First-principles data

Q: What does HISS give for Ge on N's site in β-Si3N4 (space group P63/m) (on the N site with 3 Si neighbours at a mean 1.73 Å, net spin 0 μB at charge +1 and 1 μB at charge 0) (remark: one charge is never the lowest (negative U); this method missed its lab check)?
A: The charge-state transition level (1+/0) referenced to the VBM is 3.96 eV and the charge-state transition level (1+/0) under the CBM is 2.66 eV.

Q: What does LDA give for Pca2₁ HfO<sub>2</sub> with 6.25% Be on cation sites, compensated by vacancies on 3.12% of O sites (stress-free, one quasi-random Hf30Be2O62 cell) (remark: not checked against measurements)?
A: The unit-cell edge length a is 5.158 Å, the b-axis lattice parameter is 4.989 Å and the c is 5.004 Å.

Task: estimate the r2SCAN result for O vacancy with 2 added F atoms near the amorphous HfO<sub>2</sub>/amorphous InGa<sub>3</sub>Zn<sub>2</sub>O<sub>8</sub> interface (0.1 Å into the amorphous HfO2 from interface 2) (remark: one site in one model; the defect moves or rebonds away from this site; a lower structure may be missing; not checked against measurements).
Answer: E<sub>bind</sub> (>0 if bound) with respect to 2 separate F_i at 4.0 Å inside a-HfO<sub>2</sub>, E<sub>F</sub> at the a-InGa<sub>3</sub>Zn<sub>2</sub>O<sub>8</sub> mid-gap 0.26 eV and E<sub>B</sub> (bound if positive) relative to 2 separate interstitial F atoms at 4.0 Å in a-HfO<sub>2</sub>, for E<sub>F</sub> = E<sub>CBM</sub>(a-InGa<sub>3</sub>Zn<sub>2</sub>O<sub>8</sub>) 0.26 eV

Task: estimate the PBEsol (partly with r2SCAN force constants) + T-matrix result for a Si interstitial defect in GaAs (charge +2) (remark: not checked against measurements; the defect's scattering is probably a little low; a weak resonance can come from the cell's size; from a small supercell, whose images affect the defect strongly).
Answer: ν<sub>res</sub> for phonon scattering 3.6 THz

Task: estimate the r2SCAN ΔSCF result for a Zn atom (neighbours O at 1.87, 1.93, 2.07 and 2.10 Å; nearest metal In at 3.02 Å) in amorphous oxide with a metal composition of In:Ga:Zn = 2:1:1 (defect-free, quenched sample 5) (remark: not checked against measurements; a learned potential made the glass).
Answer: XPS chemical shift ΔE<sub>b</sub> of the Zn 2p level relative to its mean in the defect-free film 0.05 eV

Q: What does r2SCAN+rVV10//rev-vdW-DF2 give for an atomic C adlayer on Si-terminated TiSi(210) (b < c < a) (0.97 nm² cell) (remark: not checked against measurements; the surface itself rearranges)?
A: The average formation energy per adsorbate at a coverage of 4.1 nm⁻², relative to gas-phase CH<sub>4</sub> and H<sub>2</sub> is 2.23 eV, the average formation energy per adsorbate at a coverage of 6.2 nm⁻², relative to gas-phase CH<sub>4</sub> and H<sub>2</sub> is 2.21 eV and the average formation energy per adsorbate at a coverage of 8.2 nm⁻², relative to gas-phase CH<sub>4</sub> and H<sub>2</sub> is 2.22 eV.

Q: What does B3LYP-D4/C-PCM give for aqueous Si-O bond rupture in the Si(NH<sub>2</sub>)<sub>2</sub>(OH)-OSiH<sub>3</sub> cluster model of Si oxynitride with F⁻ as the etching species (3 further explicit waters, etchant at 1 mol/L, associative path) (remark: this method missed its lab check)?
A: The free-energy increase ΔG at 25 °C between the two states identified by ωB97M-V as setting the barrier is 78.0 kJ/mol.

Task: estimate the transition-state theory on ωB97M-V//r2SCAN+rVV10 result for the reaction Ru(PhEt)(Et-chd·H)* + H2 → RuH(PhEt)(Et-chd·H)* + H* (with that H on an atom that held the fragment) on amorphous Al2O3 with 7.2 OH per nm², carrying the product of O-H* + Ru(PhEt)(Et-chd) → O-Ru(PhEt)(Et-chd·H)* (1.11 nm² cell, gas at 10 Pa) (remark: not checked against measurements; a lower path may exist; one patch of a glass that a learned potential made; the adsorbed and transition states count from slightly different forms of the surface; the reference surface relaxed to a lower form; the slab has a lower form; the surface rearranged as it relaxed; with estimated vibrations).
Answer: log k (base 10, k in s⁻¹) for the surface reaction from the adsorbed state at 250 °C 3.5